Calculated properties

formula	space group	method	result
CaMo₆Te₆	P-6	r2SCAN+rVV10	average QTAIM atomic volume of Ca 15.1 Å³; average QTAIM atomic volume of Mo 15.3 Å³; average QTAIM atomic volume of Te 36.7 Å³
γ-Ag2WO4	Fd-3m	DFT-r2SCAN	average QTAIM atomic volume of Ag 17.2 Å³; average QTAIM atomic volume of W 11.6 Å³; average QTAIM atomic volume of O 14.0 Å³
Y₂GeO₄(CO₃)	P-1	DFT-r2SCAN	average QTAIM atomic volume of Y 12.3 Å³; average QTAIM atomic volume of Ge 7.8 Å³; average QTAIM atomic volume of C 2.9 Å³; average QTAIM atomic volume of O 13.7 Å³
Ca6Sn2NH	Fm-3m	DFT-r2SCAN	average QTAIM atomic volume of Ca 15.2 Å³; average QTAIM atomic volume of Sn 56.5 Å³; average QTAIM atomic volume of N 18.4 Å³; average QTAIM atomic volume of H 13.5 Å³
Ba₂BiF₈	Imm2	DFT-r2SCAN	average QTAIM atomic volume of Ba 22.2 Å³; average QTAIM atomic volume of Bi 14.6 Å³; average QTAIM atomic volume of F 13.6 Å³
SrAg₂Al₂	I4/mmm	DFT-r2SCAN	average QTAIM atomic volume of Sr 19.7 Å³; average QTAIM atomic volume of Ag 30.8 Å³; average QTAIM atomic volume of Al 14.6 Å³
Fr₃Ca₂I₂Cl₅	I4/mmm	r2SCAN+rVV10	average QTAIM atomic volume of Fr 42.8 Å³; average QTAIM atomic volume of Ca 13.2 Å³; average QTAIM atomic volume of I 57.5 Å³; average QTAIM atomic volume of Cl 33.5 Å³
CdSbO₂Cl	P2₁/m	DFT-r2SCAN	average QTAIM atomic volume of Cd 15.3 Å³; average QTAIM atomic volume of Sb 20.8 Å³; average QTAIM atomic volume of O 13.5 Å³; average QTAIM atomic volume of Cl 27.6 Å³
CsTl₃Se₂	C2/m	r2SCAN+rVV10	average QTAIM atomic volume of Cs 38.0 Å³; average QTAIM atomic volume of Tl 33.0 Å³; average QTAIM atomic volume of Se 35.8 Å³
CaPbCr2O8	P-3m1	DFT-r2SCAN	average QTAIM atomic volume of Ca 12.5 Å³; average QTAIM atomic volume of Pb 20.7 Å³; average QTAIM atomic volume of Cr 7.1 Å³; average QTAIM atomic volume of O 17.2 Å³
TlMgUBr₆	P-31c	r2SCAN+U	average QTAIM atomic volume of Tl 34.7 Å³; average QTAIM atomic volume of Mg 6.1 Å³; average QTAIM atomic volume of U 23.1 Å³; average QTAIM atomic volume of Br 42.1 Å³
Sc₈CTe₄S₃	R-3m	DFT-r2SCAN	average QTAIM atomic volume of Sc 11.4 Å³; average QTAIM atomic volume of C 20.7 Å³; average QTAIM atomic volume of Te 35.2 Å³; average QTAIM atomic volume of S 25.8 Å³
Bi₂V₃(PO₄)₆	P1	r2SCAN+U	average QTAIM atomic volume of Bi 19.4 Å³; average QTAIM atomic volume of V 7.1 Å³; average QTAIM atomic volume of P 2.8 Å³; average QTAIM atomic volume of O 15.5 Å³
YCu4Zn	F-43m	DFT-r2SCAN	average QTAIM atomic volume of Y 14.2 Å³; average QTAIM atomic volume of Cu 14.2 Å³; average QTAIM atomic volume of Zn 16.1 Å³
Nb₆GaAl	Pm-3	DFT-r2SCAN	average QTAIM atomic volume of Nb 17.6 Å³; average QTAIM atomic volume of Ga 18.1 Å³; average QTAIM atomic volume of Al 14.6 Å³
Zn₂NI	Pnma	DFT-r2SCAN	average QTAIM atomic volume of Zn 13.6 Å³; average QTAIM atomic volume of N 14.0 Å³; average QTAIM atomic volume of I 38.1 Å³